DFT results

[LAK + Boltzmann transport] face-centered cubic Al(111) with a 0.5 ML homoepitaxial adlayer of randomly occupied lattice sites, mean value from 2 model surfaces, 111 Å² per periodic surface cell (remark: the same calculation in r2SCAN missed its lab check): diffuseness 1 - p of electron scattering (share of drift momentum lost, 0 if specular) = 0.937, added resistivity times thickness per surface of a thick film = 9.06 μΩ cm nm
[r²SCAN+rVV10] Co_2 on H-terminated Si(100)-(2×1), one H per dimer atom, best structure found, including reacted configurations (remark: this method missed its lab check; an atom lies within the surface; it reacts with the surface, and a lower structure may well be missing; the reference is hcp Co, though this method puts fcc lower): energy per atom relative to the bulk metal = 1.37 eV
[RPBE//r²SCAN+rVV10] hydroxylated (-111)-oriented monoclinic ZrO2 with 4.5 bridging OH nm⁻², plus 6.0 adsorbed HF nm⁻², removal of one surface atom as ZrF4(g), surface area of 1.33 nm² per cell (remark: not checked against measurements; a rebuilt layer, which a real surface needn't reach; an upper bound): removal energy (at the easiest site found, with any ligands taken from the surface) = 2.08 eV
[r²SCAN+rVV10] NH2/wz-ZnO(10-10), hydroxylated (terminal OH: 3.0 nm⁻², bridging OH: 3.0 nm⁻², H2O: 3.0 nm⁻²), adsorbed without dissociation, 0.75/nm²: net Bader charge on the adsorbate = -0.11 e, vacuum level shift on adsorption = -0.29 eV, magnitude of the adsorbate's Hirshfeld spin moment = 0.69 μB